formula & space group & case & theory & MLFF-predicted energy of ordering for MLFF-relaxed structures not relaxed in DFT [meV per atom] \\
\hline
CuGePS & R3m & pair: Cu Ge & a learned potential, in random cells that it relaxed and DFT didn't & 179 \\
YPdPt4Al2 & I4/mmm & pair: Pd Pt & a learned potential, in random cells that it relaxed and DFT didn't & 16 \\
ordered Mg$_{0.5}$Zn$_{0.5}$S & Pna2$_1$ & pair: Mg Zn & a learned potential, in random cells that it relaxed and DFT didn't & 0.0 \\